Relaxed structures from a DFT study of Cu on Si's site at the Si core of the Frank partial of vacancy type in SiC (P63mc)

They can include metastable forms and reference structures, such as a clean host or a free molecule. Learned potentials proposed many of the starting structures, and made any amorphous part.

The defect in the dipole's cell (C360CuSi359, charge -3), relaxed in r2SCAN:
720
Lattice="15.9459 -19.0004 0.0069 16.0182 19.0004 0.1043 0 0 12.3107" pbc="T T T"
C 14.19 -6.489 0.044
C 21.253 -8.989 0.051
Si 24.795 -8.01 0.071
C 19.474 -6.547 0.061
C 24.791 -6.142 0.074
Si 15.977 -5.928 0.058
Si 21.23 -5.85 0.064
Si 26.49 -5.19 0.084
C 16.019 -4.06 0.085
C 21.237 -4.002 0.074
C 10.702 -3.711 0.06
Si 17.788 -3.435 0.086
Si 12.542 -3.337 0.089
C 26.443 -3.225 0.094
C 17.851 -1.566 0.107
Si 16.122 -0.934 0.126
Si 21.337 -0.921 0.08
C 16.105 0.931 0.144
C 21.243 0.905 0.114
Si 19.532 1.533 0.119
C 8.986 2.87 0.113
C 14.286 3.414 0.14
C 19.49 3.41 0.11
Si 10.731 3.755 0.142
Si 21.269 3.934 0.099
Si 16.032 4.056 0.123
C 10.688 5.614 0.108
Si 7.121 5.756 0.064
C 21.284 5.817 0.092
C 16.008 5.933 0.104
Si 12.458 6.387 0.107
Si 17.776 6.562 0.096
C 7.131 7.662 0.064
C 12.466 8.267 0.091
C 17.768 8.459 0.083
Si 10.659 8.704 0.085
Si 15.993 9.08 0.084
C 10.659 10.586 0.072
C 12.679 -1.51 0.164
Si 10.972 -0.867 0.219
Si 14.379 1.552 0.176
C 11.033 0.921 0.276
Si 9.215 1.027 0.388
Si 6.354 0.228 1.225
C 7.995 -3.324 1.407
Si 4.457 -2.31 1.426
C 4.498 -0.359 1.355
C 16.801 -16.75 1.488
C 18.629 -14.197 1.526
C 13.258 -14.022 1.519
Si 15.046 -13.48 1.525
Si 20.412 -13.513 1.549
C 15.052 -11.563 1.547
C 9.733 -11.115 1.528
Si 13.289 -10.827 1.543
C 7.944 -8.402 1.507
Si 11.512 -8.155 1.542
C 6.163 -5.685 1.481
Si 7.967 -5.234 1.465
C 2.632 -2.905 1.458
Si 0.802 0.325 1.451
C 6.353 2.288 1.48
Si 2.673 2.88 1.479
C 20.407 -11.584 1.574
Si 18.612 -10.991 1.563
C 18.598 -9.095 1.578
C 13.266 -8.932 1.556
C 23.924 -8.733 1.603
Si 16.829 -8.454 1.574
Si 22.12 -8.284 1.594
C 16.837 -6.568 1.594
C 22.117 -6.417 1.604
C 11.514 -6.27 1.555
Si 18.606 -5.932 1.602
Si 13.334 -5.834 1.585
Si 23.86 -5.649 1.606
C 18.633 -4.066 1.621
C 13.388 -3.984 1.624
C 23.823 -3.821 1.61
Si 15.175 -3.417 1.629
Si 20.392 -3.399 1.62
Si 9.812 -3.014 1.602
C 29.113 -2.917 1.599
Si 25.389 -2.77 1.608
C 20.467 -1.549 1.636
Si 18.724 -0.939 1.646
Cu 24.029 -0.778 1.617
C 30.925 -0.3 1.581
C 25.504 0.529 1.568
Si 27.3 0.551 1.589
C 27.435 2.552 1.607
Si 29.223 3.044 1.606
Si 8.037 3.314 1.627
C 22.113 3.297 1.638
Si 23.896 3.734 1.614
Si 18.648 4.04 1.648
C 8.032 5.226 1.614
C 23.941 5.607 1.618
C 13.369 5.849 1.649
C 18.642 5.923 1.635
Si 25.757 5.975 1.623
Si 9.779 6.111 1.639
Si 15.126 6.541 1.641
Si 20.427 6.477 1.627
C 9.798 7.995 1.625
Si 7.983 8.391 1.605
C 15.119 8.43 1.626
C 20.42 8.372 1.618
Si 23.995 8.699 1.619
Si 13.326 8.959 1.626
Si 18.66 9.064 1.619
C 13.312 10.86 1.612
C 18.643 10.968 1.607
Si 11.502 11.338 1.607
Si 22.203 11.399 1.605
Si 16.859 11.632 1.607
C 11.484 13.26 1.601
C 16.843 13.555 1.595
Si 13.212 14.115 1.599
Si 18.639 14.169 1.585
Si 14.975 16.764 1.582
C 15.261 -1.553 1.665
Si 13.54 -0.913 1.699
C 13.552 0.929 1.726
C 18.671 0.924 1.662
Si 22.18 1.409 1.666
Si 16.95 1.558 1.677
C 11.673 3.327 1.691
C 16.889 3.438 1.662
Si 13.407 3.996 1.676
C 9.942 -1.179 1.788
Si 11.819 1.511 1.788
C 8.757 -0.07 2.038
C 7.28 -0.565 2.609
Si 7.178 -2.517 2.902
Si 3.571 0.304 2.93
C 14.072 -16.684 3.038
Si 15.888 -16.096 3.035
Si 8.845 -7.864 3.045
C 8.829 -5.959 3.022
Si 5.312 -4.957 3.013
C 5.346 -3.009 2.974
C 1.734 -0.325 2.976
C 3.596 2.238 3.009
Si 5.408 2.91 3.029
C 15.929 -14.168 3.06
Si 17.721 -13.553 3.069
Si 12.387 -13.306 3.062
C 17.724 -11.634 3.096
C 12.389 -11.387 3.078
Si 15.947 -10.967 3.091
Si 21.268 -10.875 3.12
Si 10.636 -10.585 3.069
C 15.936 -9.072 3.108
C 21.253 -8.989 3.126
C 10.6 -8.686 3.074
Si 14.177 -8.367 3.101
Si 19.472 -8.428 3.122
Si 24.795 -8.011 3.14
C 14.19 -6.489 3.122
C 19.474 -6.547 3.139
C 24.791 -6.142 3.138
Si 15.977 -5.928 3.136
Si 21.23 -5.851 3.146
Si 10.656 -5.578 3.093
Si 26.489 -5.191 3.131
C 10.702 -3.711 3.137
C 26.442 -3.225 3.12
Si 28.157 -2.287 3.133
C 28.137 -0.257 3.139
Si 29.991 0.36 3.132
Si 24.594 1.158 3.09
C 24.718 3.042 3.14
Si 26.558 3.296 3.143
C 5.39 4.875 3.081
Si 7.121 5.756 3.141
C 7.131 7.662 3.14
C 10.659 10.586 3.144
C 21.304 10.832 3.145
C 15.973 10.984 3.149
Si 14.172 11.568 3.147
Si 19.54 11.575 3.143
C 14.147 13.506 3.137
C 19.529 13.499 3.127
Si 15.928 14.192 3.132
C 15.91 16.119 3.119
Si 17.73 16.75 3.101
C 16.019 -4.06 3.164
C 21.236 -4.004 3.161
Si 17.787 -3.435 3.164
Si 12.542 -3.337 3.167
Si 22.971 -3.269 3.167
C 17.851 -1.566 3.185
C 12.679 -1.51 3.241
Si 16.122 -0.934 3.203
Si 21.334 -0.923 3.194
C 16.104 0.931 3.22
C 21.244 0.905 3.211
Si 19.532 1.533 3.202
C 8.986 2.87 3.191
C 14.286 3.414 3.217
C 19.489 3.411 3.186
Si 10.731 3.754 3.219
Si 21.268 3.935 3.177
Si 16.032 4.056 3.2
C 26.611 5.235 3.162
C 10.688 5.614 3.185
C 21.284 5.817 3.164
C 16.008 5.933 3.181
Si 23.084 6.291 3.156
Si 12.458 6.387 3.184
Si 17.776 6.562 3.173
C 23.08 8.18 3.156
C 12.466 8.267 3.168
C 17.768 8.459 3.16
Si 10.659 8.704 3.161
Si 21.326 8.932 3.154
Si 15.993 9.08 3.162
C 23.068 -1.45 3.265
Si 10.972 -0.867 3.296
Si 14.379 1.552 3.252
C 11.033 0.921 3.353
Si 9.215 1.027 3.465
Si 6.354 0.228 4.302
C 4.498 -0.36 4.433
Si 7.967 -5.234 4.543
C 7.995 -3.325 4.485
C 2.632 -2.906 4.535
Si 4.457 -2.31 4.504
Si 0.8 0.323 4.531
C 16.8 -16.751 4.567
C 18.628 -14.198 4.604
C 13.246 -14.038 4.597
Si 15.038 -13.489 4.602
Si 20.412 -13.513 4.627
C 15.048 -11.569 4.624
C 9.734 -11.112 4.605
Si 18.611 -10.992 4.641
Si 13.288 -10.827 4.62
C 13.266 -8.932 4.633
C 7.944 -8.401 4.584
Si 11.511 -8.155 4.619
C 11.514 -6.27 4.633
C 6.163 -5.685 4.558
C 6.353 2.287 4.558
Si 2.672 2.879 4.558
C 20.407 -11.584 4.651
C 18.598 -9.095 4.656
C 23.926 -8.736 4.678
Si 16.829 -8.454 4.652
Si 22.118 -8.294 4.671
C 16.837 -6.568 4.673
C 22.113 -6.435 4.682
Si 18.605 -5.932 4.68
Si 13.334 -5.834 4.662
Si 23.861 -5.692 4.687
C 18.63 -4.067 4.701
C 13.387 -3.984 4.702
C 23.838 -3.892 4.693
Si 15.174 -3.417 4.707
Si 20.385 -3.397 4.7
Si 9.812 -3.014 4.68
Si 25.462 -2.923 4.699
C 29.11 -2.923 4.671
C 15.26 -1.553 4.743
C 20.442 -1.549 4.729
Si 24.163 -1.066 4.695
Si 18.708 -0.936 4.73
C 30.924 -0.303 4.663
C 25.316 0.429 4.686
Si 27.206 0.515 4.676
C 18.664 0.926 4.74
C 27.388 2.512 4.684
Si 29.197 3.02 4.683
Si 8.037 3.314 4.705
C 22.101 3.328 4.718
C 16.888 3.439 4.739
Si 23.891 3.743 4.687
Si 18.648 4.041 4.726
C 8.032 5.225 4.692
C 23.942 5.615 4.69
C 13.369 5.848 4.726
C 18.642 5.923 4.712
Si 25.758 5.978 4.701
Si 9.779 6.11 4.716
Si 15.127 6.54 4.718
Si 20.427 6.478 4.703
C 9.8 7.994 4.702
Si 7.985 8.389 4.681
C 15.12 8.429 4.703
C 20.42 8.372 4.694
Si 23.996 8.7 4.695
Si 13.327 8.957 4.704
Si 18.66 9.064 4.696
C 13.313 10.859 4.688
C 18.642 10.968 4.684
Si 11.502 11.334 4.677
Si 22.202 11.399 4.682
Si 16.859 11.632 4.685
C 11.482 13.258 4.663
C 16.842 13.554 4.672
Si 13.211 14.111 4.672
Si 18.638 14.169 4.663
Si 14.973 16.761 4.658
Si 13.539 -0.913 4.776
C 13.552 0.929 4.804
Si 22.2 1.45 4.763
Si 16.945 1.56 4.753
C 11.673 3.327 4.769
Si 13.407 3.996 4.753
C 9.942 -1.179 4.865
Si 11.819 1.511 4.865
C 8.757 -0.07 5.116
C 7.28 -0.565 5.686
Si 7.178 -2.517 5.979
Si 3.571 0.303 6.008
C 14.059 -16.693 6.114
Si 15.881 -16.1 6.111
C 15.924 -14.172 6.137
Si 17.718 -13.555 6.146
Si 12.387 -13.306 6.139
Si 10.638 -10.583 6.146
Si 8.845 -7.864 6.123
C 8.829 -5.959 6.099
Si 5.311 -4.957 6.09
C 5.346 -3.01 6.052
C 1.733 -0.326 6.054
C 3.596 2.237 6.087
Si 5.408 2.91 6.107
C 17.722 -11.636 6.173
C 12.39 -11.386 6.156
Si 15.945 -10.969 6.168
Si 21.268 -10.878 6.199
C 15.935 -9.074 6.185
C 21.252 -8.994 6.205
C 10.6 -8.685 6.152
Si 14.176 -8.368 6.178
Si 19.473 -8.429 6.2
Si 24.799 -8.024 6.222
C 14.189 -6.49 6.199
C 19.476 -6.546 6.217
C 24.8 -6.164 6.222
Si 15.976 -5.928 6.213
Si 21.234 -5.855 6.222
Si 10.656 -5.578 6.171
Si 26.512 -5.23 6.223
C 16.017 -4.06 6.242
C 21.242 -4 6.235
C 10.701 -3.711 6.215
Si 17.784 -3.435 6.242
Si 12.541 -3.337 6.244
Si 22.986 -3.301 6.229
C 26.49 -3.313 6.224
Si 28.159 -2.316 6.216
C 28.1 -0.273 6.212
Si 29.973 0.351 6.205
Si 24.447 1.241 6.193
C 24.72 3.084 6.224
Si 26.547 3.303 6.226
C 5.39 4.875 6.158
C 26.614 5.241 6.238
Si 7.122 5.755 6.219
C 21.282 5.827 6.244
Si 23.084 6.295 6.233
C 7.131 7.661 6.218
C 23.08 8.183 6.233
C 12.469 8.264 6.246
C 17.769 8.459 6.237
Si 10.663 8.7 6.238
Si 21.326 8.933 6.232
Si 15.994 9.079 6.239
C 10.665 10.579 6.221
C 21.304 10.832 6.223
C 15.973 10.983 6.226
Si 14.172 11.565 6.225
Si 19.54 11.575 6.221
C 14.144 13.502 6.213
C 19.528 13.499 6.204
Si 15.926 14.19 6.209
C 15.908 16.117 6.196
Si 17.729 16.749 6.178
C 17.842 -1.566 6.267
C 12.678 -1.51 6.318
C 23.131 -1.423 6.256
Si 16.116 -0.933 6.283
Si 21.334 -0.909 6.257
C 16.102 0.932 6.298
C 21.228 0.91 6.285
Si 19.523 1.535 6.279
Si 14.377 1.553 6.33
C 8.986 2.87 6.268
C 14.286 3.415 6.295
C 19.488 3.413 6.265
Si 10.731 3.754 6.297
Si 21.263 3.948 6.255
Si 16.032 4.056 6.278
C 10.689 5.614 6.262
C 16.009 5.932 6.259
Si 12.459 6.385 6.262
Si 17.777 6.562 6.25
Si 10.972 -0.867 6.373
C 11.033 0.922 6.431
Si 9.215 1.027 6.542
Si 6.354 0.228 7.38
C 4.498 -0.36 7.51
C 16.796 -16.753 7.643
C 6.163 -5.685 7.636
Si 7.967 -5.235 7.621
C 7.995 -3.325 7.563
C 2.631 -2.906 7.613
Si 4.457 -2.311 7.581
Si 0.797 0.322 7.606
C 6.353 2.287 7.636
Si 2.67 2.878 7.635
C 18.626 -14.199 7.681
C 13.245 -14.039 7.675
Si 15.037 -13.491 7.68
Si 20.411 -13.515 7.705
C 15.048 -11.57 7.703
C 20.406 -11.586 7.729
C 9.735 -11.109 7.683
Si 18.611 -10.993 7.718
Si 13.288 -10.827 7.698
C 18.598 -9.096 7.733
C 13.266 -8.932 7.711
Si 16.829 -8.455 7.729
C 7.944 -8.401 7.662
Si 22.119 -8.297 7.749
Si 11.511 -8.155 7.697
C 16.837 -6.568 7.75
C 11.514 -6.27 7.71
Si 13.333 -5.834 7.74
C 30.917 -0.306 7.736
C 25.296 0.455 7.739
Si 27.188 0.519 7.749
C 16.841 13.554 7.75
Si 18.637 14.168 7.74
Si 14.973 16.758 7.737
C 23.926 -8.741 7.758
C 22.115 -6.436 7.759
Si 18.606 -5.932 7.757
Si 23.864 -5.698 7.761
C 18.632 -4.066 7.776
C 13.386 -3.984 7.779
C 23.84 -3.89 7.765
Si 15.172 -3.417 7.785
Si 20.388 -3.399 7.775
Si 9.812 -3.014 7.758
Si 25.479 -2.94 7.763
C 29.116 -2.93 7.754
C 15.255 -1.553 7.821
C 20.46 -1.55 7.791
Si 24.198 -1.065 7.762
Si 18.715 -0.936 7.802
C 18.661 0.925 7.818
Si 22.206 1.458 7.82
Si 16.944 1.559 7.833
C 27.384 2.516 7.762
Si 29.193 3.019 7.762
Si 8.038 3.314 7.783
C 11.673 3.327 7.847
C 22.103 3.335 7.793
C 16.888 3.44 7.817
Si 23.892 3.761 7.77
Si 13.407 3.995 7.832
Si 18.647 4.042 7.804
C 8.033 5.226 7.77
C 23.942 5.627 7.773
C 13.37 5.848 7.804
C 18.642 5.924 7.791
Si 25.76 5.982 7.779
Si 9.78 6.11 7.795
Si 15.128 6.539 7.797
Si 20.426 6.481 7.783
C 9.802 7.993 7.78
Si 7.985 8.386 7.76
C 15.123 8.427 7.781
C 20.42 8.375 7.773
Si 23.996 8.7 7.774
Si 13.33 8.953 7.782
Si 18.66 9.065 7.774
C 13.318 10.852 7.767
C 18.642 10.969 7.762
Si 11.508 11.321 7.763
Si 22.202 11.399 7.76
Si 16.858 11.632 7.763
C 11.493 13.232 7.756
Si 13.213 14.103 7.754
C 9.942 -1.179 7.943
Si 13.537 -0.913 7.854
C 13.552 0.93 7.882
Si 11.818 1.511 7.943
C 8.757 -0.07 8.194
C 7.28 -0.565 8.764
C 5.345 -3.01 9.13
Si 7.178 -2.517 9.057
C 1.734 -0.326 9.129
Si 3.571 0.303 9.084
C 14.059 -16.693 9.191
Si 15.881 -16.1 9.188
C 15.924 -14.172 9.215
Si 17.718 -13.555 9.224
Si 12.388 -13.305 9.217
C 12.391 -11.386 9.233
Si 15.945 -10.969 9.246
Si 10.638 -10.583 9.225
C 10.6 -8.685 9.23
Si 8.845 -7.864 9.201
C 8.829 -5.959 9.177
Si 10.656 -5.578 9.249
Si 5.311 -4.957 9.168
C 3.596 2.237 9.163
Si 5.408 2.91 9.184
C 5.39 4.875 9.236
C 17.722 -11.636 9.251
Si 21.268 -10.878 9.276
C 15.935 -9.074 9.262
C 21.252 -8.994 9.283
Si 14.176 -8.368 9.256
Si 19.473 -8.429 9.278
Si 24.799 -8.024 9.3
C 14.189 -6.489 9.277
C 19.476 -6.546 9.294
C 24.8 -6.163 9.3
Si 15.976 -5.928 9.291
Si 21.234 -5.855 9.299
Si 26.512 -5.229 9.303
C 16.017 -4.06 9.318
C 21.243 -4 9.31
C 10.701 -3.711 9.293
Si 17.784 -3.435 9.318
Si 12.541 -3.337 9.322
Si 22.986 -3.3 9.302
C 26.49 -3.313 9.301
Si 28.16 -2.315 9.293
C 17.843 -1.566 9.336
C 23.132 -1.422 9.278
Si 21.335 -0.908 9.326
C 28.103 -0.273 9.282
Si 29.974 0.351 9.278
Si 24.456 1.241 9.276
C 8.986 2.87 9.346
C 24.722 3.086 9.305
Si 26.549 3.304 9.306
C 19.489 3.413 9.343
Si 21.265 3.946 9.333
C 26.615 5.242 9.316
C 10.689 5.614 9.341
Si 7.122 5.755 9.297
C 21.282 5.826 9.323
C 16.009 5.932 9.338
Si 23.084 6.295 9.315
Si 12.459 6.385 9.34
Si 17.777 6.562 9.329
C 7.131 7.661 9.297
C 23.08 8.184 9.313
C 12.469 8.264 9.324
C 17.769 8.459 9.316
Si 10.663 8.7 9.318
Si 21.326 8.933 9.311
Si 15.994 9.079 9.318
C 10.665 10.58 9.306
C 21.304 10.832 9.301
C 15.973 10.983 9.305
Si 14.172 11.565 9.304
Si 19.54 11.575 9.299
C 14.145 13.502 9.296
C 19.528 13.499 9.282
Si 15.926 14.191 9.288
C 15.909 16.117 9.275
Si 17.73 16.749 9.256
C 12.678 -1.51 9.397
Si 16.116 -0.933 9.357
C 16.102 0.932 9.377
C 21.234 0.91 9.351
Si 19.527 1.535 9.354
Si 14.377 1.553 9.409
C 14.286 3.415 9.373
Si 10.731 3.754 9.375
Si 16.032 4.056 9.356
Si 10.972 -0.867 9.452
C 11.033 0.922 9.509
Si 9.215 1.027 9.62
Si 6.354 0.228 10.457
C 7.995 -3.325 10.64
C 4.498 -0.359 10.587
C 16.8 -16.751 10.719
C 7.944 -8.401 10.74
C 6.163 -5.685 10.714
Si 7.967 -5.234 10.698
C 2.632 -2.905 10.691
Si 4.457 -2.31 10.659
Si 0.801 0.323 10.681
C 6.353 2.287 10.713
Si 2.672 2.879 10.711
C 18.628 -14.198 10.758
C 13.246 -14.037 10.752
Si 15.038 -13.489 10.758
Si 20.412 -13.513 10.782
C 15.048 -11.568 10.781
C 20.407 -11.584 10.807
C 9.734 -11.111 10.761
Si 18.611 -10.992 10.795
Si 13.288 -10.826 10.775
C 18.598 -9.095 10.811
C 13.266 -8.932 10.789
C 23.926 -8.735 10.839
Si 16.829 -8.454 10.806
Si 22.118 -8.294 10.827
Si 11.511 -8.155 10.775
C 16.837 -6.568 10.827
C 22.113 -6.434 10.836
C 11.514 -6.27 10.788
Si 18.605 -5.932 10.835
Si 13.334 -5.834 10.818
Si 23.861 -5.691 10.836
C 23.838 -3.89 10.838
Si 9.812 -3.014 10.835
Si 25.462 -2.92 10.828
C 29.11 -2.923 10.836
Si 24.164 -1.061 10.831
C 30.927 -0.303 10.809
C 25.324 0.428 10.788
Si 27.21 0.516 10.819
C 27.39 2.514 10.84
Si 29.198 3.02 10.84
C 8.033 5.225 10.848
Si 7.985 8.39 10.839
C 13.313 10.859 10.846
C 18.642 10.968 10.84
Si 11.502 11.335 10.848
Si 22.202 11.399 10.838
Si 16.859 11.632 10.841
C 16.842 13.554 10.828
Si 13.211 14.112 10.836
Si 18.638 14.169 10.818
Si 14.974 16.761 10.816
C 18.631 -4.067 10.852
C 13.388 -3.984 10.857
Si 15.174 -3.417 10.862
Si 20.385 -3.396 10.851
C 15.26 -1.553 10.899
C 20.443 -1.548 10.854
Si 13.54 -0.913 10.932
Si 18.709 -0.936 10.873
C 18.665 0.925 10.894
Si 22.214 1.446 10.886
Si 16.946 1.559 10.91
Si 8.038 3.314 10.86
C 11.673 3.327 10.925
C 22.105 3.325 10.869
C 16.889 3.439 10.895
Si 23.893 3.746 10.852
Si 13.407 3.996 10.91
Si 18.648 4.041 10.882
C 23.943 5.617 10.854
C 13.369 5.849 10.883
C 18.642 5.923 10.869
Si 25.759 5.98 10.856
Si 9.779 6.11 10.872
Si 15.127 6.54 10.875
Si 20.427 6.478 10.863
C 9.8 7.994 10.858
C 15.12 8.429 10.86
C 20.42 8.372 10.852
Si 23.996 8.7 10.852
Si 13.327 8.957 10.859
Si 18.66 9.064 10.852
C 11.482 13.258 10.85
C 9.942 -1.179 11.021
C 13.552 0.929 10.96
Si 11.819 1.511 11.021
C 8.757 -0.07 11.271
C 7.28 -0.564 11.842
Si 7.178 -2.517 12.135
Si 5.312 -4.957 12.246
C 5.346 -3.009 12.207
C 1.734 -0.325 12.208
Si 3.571 0.304 12.162
C 3.597 2.238 12.241
C 14.073 -16.684 12.267
Si 15.889 -16.095 12.265
C 15.929 -14.168 12.292
Si 17.721 -13.553 12.301
Si 12.388 -13.305 12.294
C 17.724 -11.634 12.328
C 12.389 -11.386 12.311
Si 15.947 -10.966 12.323
Si 10.637 -10.584 12.302
C 15.936 -9.072 12.339
C 10.6 -8.686 12.308
Si 14.177 -8.367 12.334
Si 8.845 -7.864 12.279
C 8.829 -5.959 12.255
Si 10.656 -5.578 12.327
C 23.073 -1.444 12.273
Si 5.409 2.91 12.262
C 5.39 4.875 12.313
Si 17.731 16.751 12.334
Si 21.268 -10.875 12.355
Si 19.473 -8.428 12.355
Si 22.972 -3.266 12.366
Si 28.159 -2.286 12.376
C 28.143 -0.257 12.353
Si 29.993 0.359 12.351
Si 24.577 1.167 12.358
C 24.721 3.049 12.389
Si 26.559 3.297 12.389
C 26.612 5.237 12.392
Si 23.085 6.291 12.393
C 23.08 8.18 12.391
Si 21.326 8.933 12.389
C 21.305 10.832 12.379
C 15.973 10.984 12.382
Si 14.172 11.568 12.382
Si 19.54 11.575 12.376
C 14.147 13.506 12.373
C 19.529 13.5 12.36
Si 15.928 14.192 12.366
C 15.91 16.119 12.353
